Simulation summary

* thermal ALD of HfSi on Si-terminated HfSi(210) (axes b < c < a) from Hf(CH3)2Cp2, then SiCl4, then H2, doses: 10 Pa for 2 s then 100 Pa for 10 s then 100 Pa for 10 s, with 5 s purges: a mean-field microkinetic model on optB88-vdW//rev-vdW-DF2 (worse than guessing on published processes) (remark: this model missed its lab check; the model has no sink for the precursor's carbon, so any that stays limits growth; some by-products' volatility is assumed; self-limited growth, with solid HfC favoured) net Hf growth per cycle (400 °C) 0.28 atoms/nm², net Si growth per cycle (400 °C) 0.27 atoms/nm²